At the rev-vdW-DF2 level, an ordered monolayer of the phosphonic acid C4H11O3P (R-PO(OH)2 → RPO3H* + ½ H2, R = butyl) on clean Al(111) (Γ = 3.63 molecules nm⁻², 1/cell) (remark: this kind of calculation missed its lab check; such tilts were far too large) shows a tilt of the tails from the surface normal of 62 degrees.